Computed values

m-HfO2, W_i defect, charge +1, spin 1/2, about C1 symmetry, nucleus: Hf with 7 O at 2.04 to 2.26 Å, 4.94 Å from the atom with the most spin
functional: r²SCAN on HSE06 geometries
remark: hardly checked against measurements for such a metal; the isotropic part lacks core polarization
isotropic ¹⁷⁷Hf hyperfine coupling a: 18.5 MHz
axial ¹⁷⁷Hf hyperfine coupling b (A∥ = a + 2b): 0.98 MHz